DFT results

a-InGaZnO (In:Ga:Zn = 4:1:1), O atom (of a hydroxyl; neighbours Zn at 2.05 Å (which has 4 O), In at 2.16 Å (6 O), In at 2.16 Å (6 O); H at 1.015 Å; 1.01 Å from the defect) at interstitial H (charge +1; as a hydroxyl; nearest metals Zn at 2.2 Å, Zn at 2.3 Å, In at 2.7 Å, In at 2.7 Å and In at 2.8 Å); LAK with a full core hole on r2SCAN geometries (remark: such values missed their lab check; a learned potential made the glass; includes a lasting rearrangement of the glass); E_onset(with defect) − E_onset(without defect) for the same atom's O K-edge absorption 1.60 eV; ΔE_centroid (O K-edge XAS, relative to the same atom without the defect) 1.25 eV